First-principles data

- TaHfS3Se, iron-on-tantalum substitution (Fe(Ta)) in a sheet, 1 out of 6: HSE calculated largest Eg near the Fermi energy 0.658 eV, calculated energy gap between occupied and unoccupied states 0.000 eV
- Cr3Si-type triniobium aluminide: TM electronic density of states near the Fermi level (within about 0.4 eV) 1.260 states/eV per atom